Computed values

- MoW2S4Se2, isolated sheet, strained +1.5% along both in-plane axes: PET-OMat-S (machine-learned potential) energy relative to the unstrained cell 6.262 meV/atom, mean in-plane stress, positive in tension 2.167 N/m
- AlGaN2 (P3m1, No. 156), biaxial ε∥ = +1.5%, (0001) plane: PET-MAD-S 1.6 (machine-learned potential) energy relative to the unstrained cell 6.775 meV/atom, mean in-plane stress, positive in tension 6.432 GPa
- LiSb2 (Cmcm, No. 63), biaxial ε∥ = +1.5%, (100) plane: PET-OMat-S (machine-learned potential) energy relative to the unstrained cell 2.299 meV/atom, mean in-plane stress, positive in tension 0.960 GPa
- AlInP2 (P-4m2, No. 115), +2.4% uniaxial deformation along [001]: LDA energy relative to the unstrained cell 2.828 meV/atom, uniaxial stress, positive in tension 1.754 GPa
- Ti4CN3 (Pm-3m), +1% uniaxial strain along [110], other dimensions held: GFN1-xTB (tight binding) energy relative to the unstrained cell 1.554 meV/atom, uniaxial stress, positive in tension 3.857 GPa
- ZnS (R3m, No. 160), [11-20]–[0001] shear strain: +1.5%: Stillinger-Weber (force field) energy relative to the unstrained cell 0.286 meV/atom, shear stress 0.307 GPa
- GaInS3 (R-3, No. 148), +1.5% uniaxial deformation along [0001]: r2SCAN+D3(BJ) energy relative to the unstrained cell 1.669 meV/atom, uniaxial stress, positive in tension 1.799 GPa
- HgCd2F6 (P-3m1, No. 164), biaxial ε∥ = +3%, (0001) plane: GGA-PBEsol energy relative to the unstrained cell 5.727 meV/atom, mean in-plane stress, positive in tension 2.336 GPa
- CoNi3SiGe3 (Pm), +4.5% shear strain between [100] and [010]: MACE-MPA-0 (machine-learned potential) energy relative to the unstrained cell 8.808 meV/atom, shear stress 4.755 GPa
- Zn2Mg3O5 (C2/m, No. 12), under biaxial strain of +1.6% in the (001) plane, other dimensions fixed: GGA-PBE energy relative to the unstrained cell 5.177 meV/atom, mean in-plane stress, positive in tension 5.433 GPa
- 4H-SiC (P63mc, No. 186), -1.6% uniaxial deformation along [0001]: PET-OMat-S (machine-learned potential) energy relative to the unstrained cell 4.565 meV/atom, uniaxial stress, positive in tension -8.744 GPa
- SnSi3 (R3m), +1% uniaxial strain along [11-20]: AM05 energy relative to the unstrained cell 0.887 meV/atom, uniaxial stress, positive in tension 1.188 GPa
- AlGaP2 (Pmc21, No. 26), [010]–[001] shear strain: +2.25%: GFN1-xTB (tight binding) energy relative to the unstrained cell 0.991 meV/atom, shear stress 0.678 GPa
- Sn2Cs2Cl3Br3 (P4mm, No. 99), +1.6% axial strain along [100] at fixed cross-section: SevenNet-l3i5 (machine-learned potential) energy relative to the unstrained cell 1.280 meV/atom, uniaxial stress, positive in tension 0.654 GPa
- HfTi3AlN3 (P-3m1), +0.5% uniaxial strain along [0001]: LDA energy relative to the unstrained cell 0.240 meV/atom, uniaxial stress, positive in tension 1.743 GPa
- Pb2SnTiO6 (P4mm), -1% uniaxial strain along [100]: PET-OMAD-S (machine-learned potential) energy relative to the unstrained cell 0.793 meV/atom, uniaxial stress, positive in tension -1.929 GPa
- Al4Ag (P-6m2, No. 187), biaxial ε∥ = -2%, (11-20) plane: PET-MAD-S 1.6 (machine-learned potential) energy relative to the unstrained cell 5.209 meV/atom, mean in-plane stress, positive in tension -2.456 GPa
- GaAlSc2Mg2O8 (Pm, No. 6), -0.8% uniaxial deformation along [100]: PET-OMat-S (machine-learned potential) energy relative to the unstrained cell 0.397 meV/atom, uniaxial stress, positive in tension -1.422 GPa
- antifluorite Na2O, [001]–[110] shear strain: +1.5%: MACE-MPA-0 (machine-learned potential) energy relative to the unstrained cell 0.206 meV/atom, shear stress 0.303 GPa
- NbVO4 (I-4m2, No. 119), biaxial ε∥ = +1%, (001) plane: MACE-MPA-0 (machine-learned potential) energy relative to the unstrained cell 2.184 meV/atom, mean in-plane stress, positive in tension 2.730 GPa
- SnGe (P63mc, No. 186), +1.6% axial strain along [11-20] at fixed cross-section: LDA energy relative to the unstrained cell 2.381 meV/atom, uniaxial stress, positive in tension 1.683 GPa
- Co3TaLi4O8 (R-3m, No. 166), -1.5% uniaxial deformation along [0001]: CHGNet 0.3.0+D3(BJ) (machine-learned potential) energy relative to the unstrained cell 0.571 meV/atom, uniaxial stress, positive in tension -1.395 GPa
- TiN, biaxial ε∥ = -3%, (001) plane: MEAM (force field) energy relative to the unstrained cell 44.09 meV/atom, mean in-plane stress, positive in tension -26.39 GPa
- AuCuSn2 (P-3m1), +3% uniaxial strain along [0001]: optB88-vdW (remark: doubtful) energy relative to the unstrained cell 5.342 meV/atom